Calculated properties

## silver zinc niobium oxide AgZnNbO$_{4}$ in I-4, No. 82, (001) plane strained biaxially by +0.75%
HSE06 results
lattice parameter a: 5.263 Å
cell length c: 8.595 Å
crystallographic density D$_{x}$: 4.605 g/cm3
mean nearest-neighbour (NN) spacing: 1.940 Å
d$_{min}$(Ag–first shell): 2.407 Å
longest Ag–X distance (X = first-shell neighbor): 2.407 Å

## SrCaIrAuIn$_{4}$ in P1, No. 1
r2SCAN results
lattice parameter a: 5.865 Å
cell length b: 8.632 Å
cell length c: 9.066 Å
crystallographic density D$_{x}$: 8.459 g/cm3
mean nearest-neighbour (NN) spacing: 2.846 Å
d$_{min}$(Sr–first shell): 3.066 Å

## ordered Cd$_{0.8}$Hg$_{0.2}$Se$_{0.4}$Te$_{0.6}$ in R3m, No. 160, P = 1 GPa
HSE06 results
lattice parameter a: 4.493 Å
cell length c: 55.01 Å
crystallographic density D$_{x}$: 6.169 g/cm3
mean nearest-neighbour (NN) spacing: 2.717 Å
d$_{min}$(Se–first shell): 2.646 Å
longest Se–X distance (X = first-shell neighbor): 2.702 Å

## MgAgInSe$_{2}$S in P1, No. 1
HSE06 results
lattice parameter a: 4.160 Å
cell length b: 6.018 Å
cell length c: 7.273 Å
crystallographic density D$_{x}$: 4.594 g/cm3
mean nearest-neighbour (NN) spacing: 2.529 Å

## C$_{2}$H$_{8}$ClN$_{5}$O in P-1, No. 2, uniaxial [001] strain of -1.5%
r2SCAN+D3(BJ) results
lattice parameter a: 6.122 Å
cell length b: 6.167 Å
cell length c: 8.610 Å
crystallographic density D$_{x}$: 1.609 g/cm3
mean nearest-neighbour (NN) spacing: 1.139 Å
d$_{min}$(N–first shell): 1.018 Å

## Hf$_{3}$Mo$_{2}$Se$_{9}$Te in P3m1, No. 156, P = 0.5 GPa
r2SCAN+rVV10 results
lattice parameter a: 3.619 Å
cell length c: 30.90 Å
crystallographic density D$_{x}$: 7.420 g/cm3
mean nearest-neighbour (NN) spacing: 2.627 Å
d$_{min}$(Te–first shell): 2.765 Å
longest Te–X distance (X = first-shell neighbor): 2.765 Å

## intermetallic FeCoPdNi in P2/m, No. 10, (001) plane strained biaxially by +0.5%
PBEsol results
lattice parameter a: 4.367 Å
cell length b: 2.624 Å
cell length c: 4.396 Å
crystallographic density D$_{x}$: 9.698 g/cm3
mean nearest-neighbour (NN) spacing: 2.548 Å
d$_{min}$(Ni–first shell): 2.548 Å

## manganese boride Mn$_{5}$B$_{2}$ in C2/c, No. 15
PBEsol results
lattice parameter a: 11.22 Å
cell length b: 4.372 Å
cell length c: 5.226 Å
crystallographic density D$_{x}$: 7.737 g/cm3
mean nearest-neighbour (NN) spacing: 2.038 Å
β angle of the conventional unit cell: 97.17 °